| Crystal | Theory | Remark | log10(kf/s⁻¹) at 200 °C | log10(kf/s⁻¹) at 300 °C | log10(kf/s⁻¹) at 400 °C | Common logarithm of the rate constant of the back reaction in s⁻¹ per site, at 300 °C and unit coverages |
|---|---|---|---|---|---|---|
| CCHCCHO(a) → CCHCCO(a) + H(a) on the Ru(10-15) facet | harmonic transition-state theory on r2SCAN+rVV10//rev-vdW-DF2 | the same calculation in rev-vdW-DF2 missed its lab check on barriers | 3.4 | 5.0 | 6.2 | 4.3 |